DFT results

Calculations on SiH2Br2 on Mo(110) with RPBE//rev-vdW-DF2 (remark: the same calculation in rev-vdW-DF2 missed its lab check on binding energies; some starts fell apart, so it may be short-lived) yield a harmonic-oscillator adsorption free energy at 10 Pa, 200 °C of -0.40 eV, a harmonic-oscillator adsorption free energy at 10 Pa, 300 °C of -0.14 eV and a harmonic-oscillator adsorption free energy at 10 Pa, 400 °C of 0.11 eV.
Calculations on MoBr3(ads) on the mixed Mo–Si termination of tetragonal MoSi2(110) with rev-vdW-DF2 (remark: this method missed its lab check on binding energies) yield a harmonic-oscillator adsorption free energy at 10 Pa, 200 °C of -3.69 eV, a harmonic-oscillator adsorption free energy at 10 Pa, 300 °C of -3.40 eV and a harmonic-oscillator adsorption free energy at 10 Pa, 400 °C of -3.11 eV.
With r2SCAN+rVV10//rev-vdW-DF2, we obtain for Ru(0001) with adsorbed cyclo-C(CH2CH3)CH2CH2CH2CH (remark: the same calculation in rev-vdW-DF2 missed its lab check on binding energies) a harmonic-oscillator adsorption free energy at 10 Pa, 200 °C of -0.65 eV, a harmonic-oscillator adsorption free energy at 10 Pa, 300 °C of -0.37 eV and a harmonic-oscillator adsorption free energy at 10 Pa, 400 °C of -0.09 eV.
With RPBE//rev-vdW-DF2, we obtain for atomic Br adsorbed on Si/Ti-terminated C54-TiSi2(131) (axes a < b < c) (remark: the same calculation in rev-vdW-DF2 missed its lab check on binding energies) a harmonic-oscillator adsorption free energy at 10 Pa, 200 °C of -2.34 eV, a harmonic-oscillator adsorption free energy at 10 Pa, 300 °C of -2.14 eV and a harmonic-oscillator adsorption free energy at 10 Pa, 400 °C of -1.94 eV.
Calculations on CH3NC(CH3)NCH2 on Rh(111) with RPBE//rev-vdW-DF2 (remark: the same calculation in rev-vdW-DF2 missed its lab check on binding energies) yield a harmonic-oscillator adsorption free energy at 10 Pa, 200 °C of 0.10 eV, a harmonic-oscillator adsorption free energy at 10 Pa, 300 °C of 0.40 eV and a harmonic-oscillator adsorption free energy at 10 Pa, 400 °C of 0.69 eV.